Calculated properties

[HSE06 on r2SCAN+rVV10 geometries] a free-standing (100) film of 6 cation layers cut from antipolar orthorhombic (Pbca) Hf0.5Zr0.5O2, indexed on a 10.0 × 5.2 × 5.1 Å cell, Hf and Zr in alternate planes, with 2 NH3 taken up on each face per 27 Å² cell (remark: not checked against measurements; the bare film is only metastable; sensitive to the arrangement of H): change in ionisation energy from the bare film (from the bulk band edge, mean of both faces) = -3.29 eV
[one-shot HSE06 on r2SCAN+rVV10 orbitals and geometries] unsupported 8-cation-layer (101) slab cleaved from ferroelectric o-ZrO2 (Pca21), P ∥ c, 3 × (O → NH) per face, 37 Å² cell (remark: not checked against measurements; the bare film is only metastable; it may have no barrier to the lower form; sensitive to the arrangement of H; only metastable): change in ionisation energy from the bare film (from the bulk band edge, mean of both faces) = -0.91 eV